Computed values

orthorhombic Cu2GeS3 (Imm2), holes by HSE06+SOC => (PF/τ)_max (300 K) 11 ×10¹⁰ W/(m K² s), (PF/τ)_max (600 K) 22 ×10¹⁰ W/(m K² s), (PF/τ)_max (900 K) 36 ×10¹⁰ W/(m K² s)
cubic Si(CN2)2 (Pn-3m), holes by HSE06+SOC => (PF/τ)_max (300 K) 42 ×10¹⁰ W/(m K² s), (PF/τ)_max (600 K) 70 ×10¹⁰ W/(m K² s), (PF/τ)_max (900 K) 88 ×10¹⁰ W/(m K² s)
rock-salt ScN (Fm-3m), electrons by HSE06+SOC => (PF/τ)_max (300 K) 10 ×10¹⁰ W/(m K² s), (PF/τ)_max (600 K) 28 ×10¹⁰ W/(m K² s), (PF/τ)_max (900 K) 49 ×10¹⁰ W/(m K² s)
orthorhombic YBO3 (Cmcm), electrons by HSE06+SOC => (PF/τ)_max (300 K) 11 ×10¹⁰ W/(m K² s), (PF/τ)_max (600 K) 25 ×10¹⁰ W/(m K² s), (PF/τ)_max (900 K) 38 ×10¹⁰ W/(m K² s)
tetragonal MgZnSnSe4 (I-4), holes by HSE06+SOC => maximum power factor divided by relaxation time at 300 K with a Seebeck coefficient magnitude of at least 100 μV/K 8.3 ×10¹⁰ W/(m K² s)
Y2ZnPtO6 (P21/c), electrons by r2SCAN+SOC => (PF/τ)_max (300 K) 12 ×10¹⁰ W/(m K² s), (PF/τ)_max (600 K) 30 ×10¹⁰ W/(m K² s), (PF/τ)_max (900 K) 41 ×10¹⁰ W/(m K² s)
tetragonal ordered CuIn0.5Ga0.5Se2 (I-42m), electrons by HSE06+SOC => maximum power factor divided by relaxation time at 300 K with a Seebeck coefficient magnitude of at least 100 μV/K 1.2 ×10¹⁰ W/(m K² s), maximum power factor divided by relaxation time at 600 K with a Seebeck coefficient magnitude of at least 100 μV/K 3.3 ×10¹⁰ W/(m K² s), maximum power factor divided by relaxation time at 900 K with a Seebeck coefficient magnitude of at least 100 μV/K 9.9 ×10¹⁰ W/(m K² s)
La3(BO3)S3 (P-1), holes by r2SCAN+SOC => (PF/τ)_max (300 K) 5.0 ×10¹⁰ W/(m K² s), (PF/τ)_max (600 K) 10 ×10¹⁰ W/(m K² s), (PF/τ)_max (900 K) 15 ×10¹⁰ W/(m K² s)
hexagonal Sr6GaN5 (P63/mcm), electrons by HSE06+SOC => (PF/τ)_max (300 K) 2.3 ×10¹⁰ W/(m K² s), (PF/τ)_max (600 K) 6.7 ×10¹⁰ W/(m K² s), (PF/τ)_max (900 K) 12 ×10¹⁰ W/(m K² s)
TeS2O8 (C2/m), electrons by HSE06+SOC => (PF/τ)_max (300 K) 5.0 ×10¹⁰ W/(m K² s), (PF/τ)_max (600 K) 14 ×10¹⁰ W/(m K² s), (PF/τ)_max (900 K) 24 ×10¹⁰ W/(m K² s)
cubic ZrRhBi (F-43m), electrons by HSE06+SOC => (PF/τ)_max (300 K) 22 ×10¹⁰ W/(m K² s), (PF/τ)_max (600 K) 62 ×10¹⁰ W/(m K² s), (PF/τ)_max (900 K) 98 ×10¹⁰ W/(m K² s)
monoclinic ScSe2 (C2/m), electrons by HSE06+SOC => (PF/τ)_max (300 K) 6.8 ×10¹⁰ W/(m K² s), (PF/τ)_max (600 K) 20 ×10¹⁰ W/(m K² s), (PF/τ)_max (900 K) 34 ×10¹⁰ W/(m K² s)